{"formula": "SrLa5P6", "sg": "#12", "xc": "r2SCAN+rVV10", "volume [Å³/atom]": 27.9}
{"formula": "Mg6In8Ga", "sg": "#148", "xc": "r2SCAN", "remark": "metallic, and in good metals electrons carry most of the heat", "Pugh's ratio B/G": 3.17, "longitudinal sound velocity [km s⁻¹]": 3.40, "shear wave velocity [km s⁻¹]": 1.60, "average sound velocity [km s⁻¹]": 1.80, "Debye temperature θD [K]": 185, "κ_min [W/(m·K)]": 0.43}
{"formula": "Na2PdSnF8", "sg": "#2", "xc": "r2SCAN shifted to the HSE06 gap", "refractive index in the long-wavelength limit": 1.47, "clamped-ion dielectric permittivity ε(∞)": 2.18, "refractive index at 589 nm": 1.49, "static electronic birefringence": 0.099, "birefringence (λ = 589 nm)": 0.108, "reciprocal dispersive power": 49}
{"formula": "InNpBr4", "sg": "#15", "xc": "r2SCAN+rVV10", "effective density of states for holes at room temperature [cm^-3]": 3.9e+20, "energy separation to the next valence band of the same spin [eV]": 0.00, "energy offset to the valence-band maximum of the other spin channel [eV]": 0.67}
{"formula": "Hf6GeBi2", "sg": "#189", "xc": "r2SCAN", "volume [Å³/atom]": 21.8}
{"formula": "Na2CaTeS4", "sg": "#74", "xc": "HSE06", "calculated lowest direct bandgap [eV]": 1.72, "calculated fundamental gap including spin–orbit effects [eV]": 1.08, "calculated minimum vertical band gap in the presence of SOC [eV]": 1.64}
{"formula": "Sr2Rh12P7", "sg": "#147", "xc": "r2SCAN", "avg. Bader charge (Sr) [e]": 1.36, "avg. Bader charge (Rh) [e]": -0.13, "avg. Bader charge (P) [e]": -0.17}
{"formula": "cesium iron pyrophosphate (CsFeP2O7)", "sg": "#14", "xc": "HSE06", "calculated electronic band gap [eV]": 3.95}